First-principles data

Calculations on a C atom (in C12H15HfO; bonded to H, 2 C and Hf; one of 8 alike) of the adsorbed product of the step O-Hf(MeCp)2(OMe)* + H2O + H2O → O-Hf(MeCp)2(OH)* + MeOH + H2O (earlier: Hf(MeCp)2Me(OMe) binds at O-H and loses Me as CH4) on SiO2(101) (α-cristobalite, single SiOH: 4.9 nm⁻²) (coverage 0.61 per nm²) with r2SCAN ΔSCF on r2SCAN+rVV10 geometries (remark: not checked against measurements; the product may have lower forms) yield a core-level C 1s binding-energy shift (relative to C bonded to H, 2 C and Hf in gaseous Hf(MeCp)2Me(OMe), 1.42, 1.42 and 2.50 Å from its heavy neighbours) of 0.47 eV, an initial-state part of the C 1s shift (relative to C bonded to H, 2 C and Hf in gaseous Hf(MeCp)2Me(OMe), 1.42, 1.42 and 2.50 Å from its heavy neighbours) of 0.99 eV and a final-state (screening) part of the C 1s shift (relative to C bonded to H, 2 C and Hf in gaseous Hf(MeCp)2Me(OMe), 1.42, 1.42 and 2.50 Å from its heavy neighbours) of -0.52 eV.